According to r²SCAN, monoclinic Na5IO6 (C2/m, no. 12) has a formation energy of -1.5 eV/atom. At the r²SCAN level, the tetragonal TiGeSb(001) surface (P4/nmm, no. 129) shows a surface energy of 0.9 J/m2. At the r²SCAN level, the monoclinic CoGeO3(010) surface shows a surface energy of 1.0 J/m2. At the r²SCAN level, Co5Al6 (Immm) shows a density of 5.65 g/cm³, an energy above competing phases of 47 meV/atom, a cohesive energy of 4.57 eV/atom and a states at Fermi level of 0.31 per eV per atom. At the HSE06 level, calcite-type InBO3 shows a calculated least direct gap of 5.19 eV. At the r²SCAN level, the hexagonal LiMnO4·3H2O(10-10) surface (P63mc, no. 186) (spin polarization neglected) shows a surface energy of 0.2 J/m2. At the diffusion Monte Carlo on cohesion (with LDA's fixed nodes, against r2SCAN) level, LiScF4 (Pbcn) shows a correction by diffusion Monte Carlo to the cohesive energy of 0.02 eV per atom. At the r²SCAN level, the rhombohedral Al2O3(21-34) surface (R-3, no. 148) shows a surface energy of 1.7 J/m2. Experimentally, Al2O3 (phase not stated) has a mean surface energy of 0.905 J/m² (polycrystal). According to r2SCAN+rVV10, Cs2SiO2S (C2/m) has a net magnetic moment of 0.0 μB/atom. At the the RPA on formation and cohesion (on r2SCAN's orbitals) level, rutile TaO2 (P42/mnm, no. 136) shows a cohesive energy by the RPA of 7.04 eV per atom and a formation energy by the RPA of -2.71 eV per atom. At the r²SCAN level, the trigonal V2CoF9(01-12) surface (P-3m1, no. 164) shows a surface energy of 0.5 J/m2. According to HSE06, orthorhombic W3CaO9 (Cmcm, no. 63) has a calculated band gap of 0.0 eV. According to HSE06, Y2Se3 (Fddd) has a calculated band gap of 2.1 eV. At the r²SCAN level, Li3BN2 (P21/c) shows a bulk modulus of 66 GPa. According to r2SCAN+rVV10, rhombohedral Sn4CaTe5 (R-3m, no. 166) has a shear modulus of 29 GPa and a Young's modulus of 72 GPa. According to r²SCAN, trigonal AlSrIO6 (P312, no. 149) has a shear modulus of 56 GPa and a Young's modulus of 144 GPa.